DFT results

With DFT (r2SCAN), we obtain for MgCu2GeTeSe3 in Cm, no. 8 a crystal density of 5.094 g/cm^3, a mean distance to the closest neighbouring atom of 2.453 Å, a length of lattice vector a of 8.263 Å, a length of lattice vector b of 8.238 Å, a cell length c of 6.949 Å and a lattice parameter β (conventional cell) of 125.8 degrees.
Calculations on ordered SnS0.25Se0.25Te0.5 in R3m, no. 160 with PET-OMat-S (machine-learned potential) (remark: without LO-TO splitting) yield a top zone-centre optical mode of 191 1/cm.
With DFT (r2SCAN), we obtain for CsCuC2 in P42/mmc, no. 131 a relative permittivity εr (electronic contribution, averaged over directions) of 3.524 and a long-wavelength index of refraction (isotropic average) of 1.877.
With DFT-PBEsol, we obtain for Zn2Y6Ga3Si in I4mm, no. 107 a calculated bandgap of 0.00 eV.
Calculations on La2GeSi in Pmc21 with rev-vdW-DF2 yield a V/N of 25.9 Å³ per atom.
Calculations on TiTaNb4N6 in P-6m2, no. 187 with GAM yield a calculated bandgap of 0.00 eV.
Calculations on ordered Ca0.75Sr0.25O in Cmmm, no. 65 with hybrid DFT (HSE06) yield a calculated minimum direct band gap of 5.091 eV.
With HSE06+BSE, we obtain for CsHSe in I4mm a binding energy of the first direct exciton of 1.042 eV and an energy of the lowest optically active exciton of 2.494 eV.
With DFT (r2SCAN), we obtain for Na4AuIBrCl in P2/m, no. 10 (under uniaxial strain of +1.6% in the [001] direction, other dimensions fixed) a lowest optical-branch frequency at the BZ center (negative for an imaginary mode) of 37.59 1/cm, a relative permittivity εr (electronic contribution, averaged over directions) of 3.432 and a long-wavelength index of refraction (isotropic average) of 1.853.
With DFT-PBEsol, we obtain for LaAlB2O6 in R-3 (remark: without LO-TO splitting) a top zone-centre optical mode of 1248 1/cm.
Calculations on yttrium niobate in Cmcm, no. 63 with HISS yield a calculated bandgap of 6.67 eV. In the lab, YNbO4 (C2/c) shows an optical gap of 4.3 eV (luminescence excitation spectrum).
Calculations on 1T-manganese diselenide (biaxial ε∥ = +2.25%, (0001) plane) with r2SCAN+rVV10+SOC yield a net magnetization of 1.02 μ_B/atom. As measured, MnSe2 (P-3m1) has a saturation moment per atom of 1.3 μB (monolayer, film, approximate, MBE-grown on GaSe-seeded GaAs).